According to DFT-r2SCAN, the Ba-Cu compound Ba₃Cu (P4/mmm) has a calculated E_gap of 0.00 eV.
At the DFT-r2SCAN level, the Ca-Rh-Ag compound CaRhAg (Imma) shows an avg. Bader vol. (Ca) of 13.8 Å^3, an avg. Bader vol. (Rh) of 23.1 Å^3 and an avg. Bader vol. (Ag) of 21.1 Å^3.
At the r2SCAN+rVV10 level, In₂AlSbSe₆ (C2/c) shows an average volume per atom of 30.0 Å3/atom.
At the DFT-r2SCAN level, the Mn-Cu-Zn-Ga compound MnCuZnGa (Pmmm) shows a modulus of the copper nuclear quadrupole coupling e²Qq/h of 8.35 MHz, a highest ν_NQR(Cu) of 4.44 MHz, a V_zz at the Zn nucleus of -2.52 ×10²¹ V/m², a quadrupole asymmetry parameter for zinc of 0.89, a modulus of the zinc nuclear quadrupole coupling e²Qq/h of 7.43 MHz and a highest ν_NQR(Zn) of 2.00 MHz.
At the r2SCAN+rVV10 level, the barium bismuth sulfide Ba₃Bi₂S₇ (C2/m) shows a bulk elastic modulus of 36 GPa.
At the DFT-r2SCAN level, the Pd-Pt-Zn compound Pd₂PtZn (P4/mmm) shows a mean imaginary dielectric constant ε₂ due to interband transitions at wavelengths of 800 to 2500 nm of 35.
At the DFT-r2SCAN level, the Hf-Mn-Ni compound HfMn₂Ni₉ (P4/mmm) shows a μ_0M of 0.93 T and a spin polarisation at the Fermi level of -9 %.
At the DFT-r2SCAN level, YPd4In8 (I4/mmm) shows a plasma energy ħω_p of 4.45 eV, a Fermi velocity v_F (rms) of 6.97 ×10⁵ m/s, a ρλ of 18.9 ×10⁻¹⁶ Ω m², a lowest free-carrier plasma energy of 4.32 eV, a maximum plasma energy ħω_p of 4.50 eV and a product of bulk resistivity and mean free path (ρ_0λ) along the optimal axis of 17.4 ×10⁻¹⁶ Ω m².